Crystal & System & Functional & Remark & Electron SBH [eV] & Valence-band Schottky barrier [eV] \\
\hline
interfacial carbon impurity on silicon lattice sites, TiSi(111) on Si(001) & 1.12×10¹⁴ cm⁻² & HSE06 & another sort of site lies lower; an idealized interface; the same calculation in r2SCAN failed its lab check & 0.51 & 0.64 \\